Computed values

trigonal Sb2B3N3TeI (No. 150) by HSE06 → calculated band gap 1.23 eV
tetragonal CsAuBr3 (cesium gold bromide) (No. 140) by HSE06 → calculated band gap 0.00 eV; vs lab value: CsAuBr3 (I4/mmm): band gap 1.6 eV